First-principles data

PBEsol predicts that Mg on the Al site (site 1 of 2) in InAl2As3 (P3m1) (-1% biaxial strain in the (0001) plane (cubic {111}), 1 in 8 substituted) has a ΔE_sub of 0.54 eV.